| crystal | system | theory | remark | highest harmonic frequency of the guest (host atoms fixed) [cm⁻¹] | harmonic wavenumber ν̃ of the 2nd highest guest mode in a rigid glass matrix [cm⁻¹] | 3rd highest guest harmonic frequency in the frozen-host approximation [cm⁻¹] | 4th largest harmonic wavenumber of the guest species with the host immobilized [cm⁻¹] | 5th largest harmonic wavenumber of the guest species with the host immobilized [cm⁻¹] | 6th largest harmonic wavenumber of the guest species with the host immobilized [cm⁻¹] |
|---|---|---|---|---|---|---|---|---|---|
| amorphous SiO2 | one HCl molecule, at one cell's lowest site, centred 3.35 Å from the nearest atom of the undisturbed glass, closest contact H to O 2.17 Å, at rest | r²SCAN+rVV10 | a learned potential made the glass | 2820 | 340 | 270 | 90 | 70 | 40 |